Simulation summary

At the r2SCAN on r2SCAN+rVV10 geometries level, a surface Mo atom (bonded to 10 Mo, and to N and Hf of the adsorbate; 0.1 Å above the adsorbate-free surface's top heavy atom) beside intact adsorbed Hf(NMe2)4 on Mo(110) (clean surface) (surface coverage 0.89 nm⁻²) shows a Bader charge of Mo (ground state) of 0.07 e and a Bader charge of Mo (with the core hole, counting its charge) of -0.38 e.